| crystal | case | functional | remark | result |
|---|---|---|---|---|
| free-standing rock-salt (Fm-3m) MgO(100) slab with 7 cation layers | 3×3 cell, bare, doped with 1 Sr for Mg per 79 Å² cell, dopants in the middle layers | LDA on r²SCAN+rVV10 geometries | not checked against measurements | solution energy (taking up rock-salt SrO and giving off rock-salt MgO) 2.436 eV per Sr; magnitude of the doping-induced change in the vacuum-level step 0.00 eV |
| a free-standing (0001) film of 6 cation layers cut from hexagonal (P-3m1) La2O3 | indexed on a 3.9 × 3.9 × 6.1 Å cell, 2×2 cell, bare, doped with 2 Sr for La and 1 O vacancy per 53 Å² cell, dopants in the second cation layer | r²SCAN on r²SCAN+rVV10 geometries | not checked against measurements | solution energy (taking up rock-salt SrO and giving off hexagonal La2O3) 0.634 eV per Sr; Δ(E_vac,near − E_vac,far) on doping (faces near to and far from the dopants) 0.18 eV |